With r²SCAN, we obtain for the 193Ir Mössbauer parameters of Ir3Co (P4/mmm, #123) an average isomer shift relative to Ir metal of 0.26 mm/s.
Calculations on the 193Ir Mössbauer parameters of Zn5Ir5La2 (Pmmm, #47) with r²SCAN yield an average isomer shift relative to Ir metal of 0.24 mm/s.
Calculations on the 193Ir Mössbauer parameters of Ga2Ir3Mg (P4/mmm, #123) with r²SCAN yield an average isomer shift relative to Ir metal of -0.94 mm/s.
Calculations on the 193Ir Mössbauer spectrum of ScHfIr6 (P4/mmm) with r²SCAN yield an average isomer shift relative to Ir metal of 0.61 mm/s.
With r²SCAN, we obtain for the 193Ir Mössbauer parameters of CaBe2Ge2-type Ir2HoSi2 an average isomer shift relative to Ir metal of 0.75 mm/s.
Calculations on the 193Ir Mössbauer spectrum of La2Ir3AgGe4 (P-4m2) with r²SCAN yield an average isomer shift relative to Ir metal of 0.34 mm/s.
With r²SCAN, we obtain for the 193Ir Mössbauer parameters of ZnIr5Mg6 (Cmmm, #65) an average isomer shift relative to Ir metal of -0.16 mm/s.
With r²SCAN, we obtain for the 193Ir Mössbauer parameters of Ir2YSi (I41/amd, #141) an average isomer shift relative to Ir metal of 1.01 mm/s.